DFT results

Task: estimate the r2SCAN+rVV10 result for atomic O adsorbed on fluorinated MgO(111), with 13.1 bridging F per nm² (at an adsorbate coverage of 1.09 per square nanometre) (remark: a bond of the surface opens).
Answer: shortest bond from adsorbate O to surface Mg 1.93 Å and shortest bond from adsorbate O to surface O 1.42 Å